Simulation summary

| formula | system | theory | remark | zero-point correction to the forward barrier (with hydrogen) [eV] | zero-point correction to the forward barrier (with deuterium) [eV] | zero-point correction to the reverse barrier (with hydrogen) [eV] | zero-point correction to the reverse barrier (with deuterium) [eV] | zero-point correction to the reaction energy (with hydrogen) [eV] | zero-point correction to the reaction energy (with deuterium) [eV] |
|---|---|---|---|---|---|---|---|---|---|
| Si dangling bond (back-bonded to two Ge and one Si) near the HfO2/SiO2/Si0.75Ge0.25(001) interface with Si0.75Ge0.25 strained to Si | 0.6 Å into the Si0.75Ge0.25 from interface 4, the lower (001) face of Si0.75Ge0.25 against SiO2, total charge 0, reaction: Si• + HCl → Si-Cl + H | r2SCAN | one path at one site in one model; a route with other bond changes is lower; the released atom ends up bonded, not free; only H's modes are counted; not checked against measurements | -0.125 | -0.088 | -0.088 | -0.062 | -0.037 | -0.026 |
| O vacancy near the Al2O3/Ga-terminated GaAs(001) interface | 0.1 Å into the amorphous Al2O3 from interface 1, the upper cation-terminated (001) face of GaAs against Al2O3, total charge 0, reaction: the O vacancy + H2 → 2 H on its cations | r2SCAN | one path at one site in one model; only H's modes are counted; not checked against measurements | -0.026 | -0.018 | -0.002 | -0.001 | -0.024 | -0.017 |
| threefold-coordinated C atom with one dangling bond and three Si neighbours, near the interface between SiO2 and the polar (0001) and (000-1) faces of 4H-SiC (model no. 3) | 0.8 Å into the 4H-SiC from interface 2, the C face, (000-1), of 4H-SiC against SiO2, total charge 0, reaction: C• + H2 → C-H + H | r2SCAN | one path at one site in one model; only H's modes are counted; the same calculation in HSE06 missed its lab check | -0.108 | -0.076 | -0.063 | -0.045 | -0.045 | -0.032 |
| oxygen vacancy near the a-HfO2/a-In3GaZn2O8 interface | 6.3 Å into the amorphous In3GaZn2O8 from interface 2, total charge 0, reaction: the O vacancy + H2 → 2 H on its cations | r2SCAN | one path at one site in one model; may include a change elsewhere in the stack; only H's modes are counted; not checked against measurements | -0.058 | -0.041 | -0.055 | -0.039 | -0.003 | -0.002 |
| non-defect Hf-O bond near the interface of a-In2O3 covered by a-HfO2 | 1.5 Å into the amorphous HfO2 from interface 2, total charge 0, reaction: Hf-O + H2O → Hf-OH + H-O | r2SCAN | one path at one site in one model; the bonds that change differ from those named; only H's modes are counted, with one too many at the saddle; not checked against measurements | 0.008 | 0.005 | -0.004 | -0.003 | 0.012 | 0.009 |
| N atom with a dangling bond and two back bonds to Si near the boundary between nitridated SiO2 and the (001) Si substrate | 1.9 Å into the amorphous SiO2 from interface 2, total charge 0, reaction: N• + H2 → N-H + H | r2SCAN | one path at one site in one model; the released atom ends up bonded, not free; only H's modes are counted; not checked against measurements | -0.035 | -0.025 | -0.117 | -0.083 | 0.082 | 0.058 |
| near-interface Ge dangling-bond defect backed by one Ge and two Si at SiO2 on relaxed Si0.5Ge0.5(001) | 1.4 Å into the Si0.5Ge0.5 from interface 1, total charge 0, reaction: Ge-H → bare Ge + H in a nearby bond | r2SCAN | one path at one site in one model; only H's modes are counted; the same calculation in HSE06 missed its lab check | -0.069 | -0.049 | -0.055 | -0.039 | -0.014 | -0.010 |
| Si dangling bond with two Si and one O back bonds near the Si(001)/HfSiO4 interface | 0.6 Å into the Si from interface 2, the lower (001) face of Si against HfSiO4, total charge 0, reaction: Si• + HF → Si-F + H | r2SCAN | one path at one site in one model; the released atom ends up bonded, not free; only H's modes are counted, with one too many at the saddle; not checked against measurements | -0.133 | -0.094 | -0.019 | -0.014 | -0.113 | -0.080 |